DFT results

When Pt2AuAl (P4/mmm, tetragonal) is calculated with r2SCAN, the σ_abs/V for a small spherical nanoparticle in water at λ = 400–700 nm is 23 μm²/μm³ and the σ_abs/V for a small spherical nanoparticle in water at λ = 700–1350 nm is 4.2 μm²/μm³.

When Hf3TaRh2 (P4/mmm, tetragonal) is calculated with r2SCAN, the σ_abs/V for a small spherical nanoparticle in water at λ = 400–700 nm is 19 μm²/μm³ and the σ_abs/V for a small spherical nanoparticle in water at λ = 700–1350 nm is 3.6 μm²/μm³.

We ran r2SCAN on La2PdGe2 (C2/m) and found that its σ_abs/V for a small spherical nanoparticle in water at λ = 400–700 nm is 15 μm²/μm³ and its σ_abs/V for a small spherical nanoparticle in water at λ = 700–1350 nm is 5.3 μm²/μm³.

We ran r2SCAN on LaMg2Al2 (I4/mmm, tetragonal) and found that its σ_abs/V for a small spherical nanoparticle in water at λ = 400–700 nm is 15 μm²/μm³ and its σ_abs/V for a small spherical nanoparticle in water at λ = 700–1350 nm is 4.8 μm²/μm³.

We ran r2SCAN on Ba3Pd4In2 (C2/m, monoclinic) and found that its σ_abs/V for a small spherical nanoparticle in water at λ = 400–700 nm is 22 μm²/μm³ and its σ_abs/V for a small spherical nanoparticle in water at λ = 700–1350 nm is 7.3 μm²/μm³.

We ran r2SCAN on CaPd2Sn2 (C2/m, monoclinic) and found that its σ_abs/V for a small spherical nanoparticle in water at λ = 400–700 nm is 25 μm²/μm³ and its σ_abs/V for a small spherical nanoparticle in water at λ = 700–1350 nm is 6.2 μm²/μm³.

We ran r2SCAN on ZrPd3 (P63/mmc, hexagonal) and found that its σ_abs/V for a small spherical nanoparticle in water at λ = 400–700 nm is 8.0 μm²/μm³ and its σ_abs/V for a small spherical nanoparticle in water at λ = 700–1350 nm is 3.6 μm²/μm³.

When PtAg2Au6 (C2/m) is calculated with r2SCAN, the σ_abs/V for a small spherical nanoparticle in water at λ = 400–700 nm is 26 μm²/μm³ and the σ_abs/V for a small spherical nanoparticle in water at λ = 700–1350 nm is 4.1 μm²/μm³.